DFT results

- clean W(110), ordered monolayer of the thiol C12H23F3S (R-SH → RS* + ½ H2, R = 12,12,12-trifluorododecyl), 3.54 molecules/nm², 1 per cell: rev-vdW-DF2 (remark: this kind of calculation missed its lab check; such tilts were far too large) chain tilt with respect to the substrate normal 50 degrees
- clean α-Al₂O₃(0001) surface, ordered monolayer of the carboxylic acid C19H38O2 (R-COOH → RCOO* + H*, R = octadecyl, H* on a surface anion), 2.56 molecules/nm², 1 per cell: rev-vdW-DF2 (remark: this kind of calculation missed its lab check; such tilts were far too large; a surface atom has sunk, which raises the work function, and another form may be as low) chain tilt with respect to the substrate normal 61 degrees
- bare Cu(111), ordered monolayer of the thiol C11H22S (R-SH → RS* + ½ H2, R = undec-10-enyl), 3.64 molecules per nm², 1 per cell: rev-vdW-DF2 (remark: this kind of calculation missed its lab check; without the metal adatoms that real thiolates bind; such tilts were far too large) chain tilt with respect to the substrate normal 53 degrees